Simulation summary

Crystal	Symmetry	System	Functional	Remark	Result
Nb3Au2	I4/mmm	(001) surface, 22.7 Å film	PBE	-	DOS near EF (about ±0.2 eV) 0.765 states/eV per atom
tetragonal RhAl3	P4/mmm	(110) facet, thickness t = 6.1 Å	r2SCAN	-	DOS near EF (about ±0.2 eV) 0.627 states/eV per atom
tetragonal SnBi	I-4m2	-	r2SCAN	-	DOS near EF (about ±0.2 eV) 0.516 states/eV per atom; ⟨vF⟩ 10.99 10⁵ m/s
SiO2	-	(100) film, about 8 Å thick, with Se for the outermost O	r2SCAN	-	DOS near EF (about ±0.2 eV) 0.077 states/eV per atom
monoclinic Pt4S3Se4Te	Pm	2D sheet, 2L	PBE+D3(BJ)	doubtful	DOS near EF (about ±0.2 eV) 0.160 states/eV per atom
NbNi2Al	Fm-3m	(110) surface, 4.2 Å film	r2SCAN	-	DOS near EF (about ±0.2 eV) 0.624 states/eV per atom
Li2GaPTe	-	(110) film, about 10 Å thick (on the ordered crystal's own axes), with Ag for the outermost Li	revPBE	-	DOS near EF (about ±0.2 eV) 0.284 states/eV per atom
D023 titanium trialuminide	I4/mmm	-	r2SCAN	-	DOS near EF (about ±0.2 eV) 0.318 states/eV per atom
CuNiTe2	-	(10-10)-oriented film, approx. thickness 7 Å, S instead of the outermost Te	PBE	-	DOS near EF (about ±0.2 eV) 0.748 states/eV per atom
orthorhombic Fe3NiB2	Fmm2	(110) facet, thickness t = 5.4 Å	LDA	-	DOS near EF (about ±0.2 eV) 0.823 states/eV per atom; spin polarization near EF -36.57 %; maximum atom-resolved spin moment 2.668 μB
trigonal VGaSb	P3112	-	PBEsol	-	DOS near EF (about ±0.2 eV) 0.699 states/eV per atom; spin polarization near EF 18.97 %; maximum atom-resolved spin moment 0.310 μB
monoclinic Ni2Cu5	C2/m	(100) facet, thickness t = 12.3 Å	PBE	-	DOS near EF (about ±0.2 eV) 0.612 states/eV per atom
orthorhombic TaNbAsP	Imm2	-	PBE	-	DOS near EF (about ±0.2 eV) 0.161 states/eV per atom; ⟨vF⟩ 3.524 10⁵ m/s
2H-tantalum disulfide	-	-	PBE	-	DOS near EF (about ±0.2 eV) 0.741 states/eV per atom
MoSi2-type AlAu2	-	-	r2SCAN	-	DOS near EF (about ±0.2 eV) 0.220 states/eV per atom; ⟨vF⟩ 12.35 10⁵ m/s
orthorhombic NbMo5	Cmmm	(010) facet, thickness t = 6.7 Å	LDA	-	DOS near EF (about ±0.2 eV) 0.968 states/eV per atom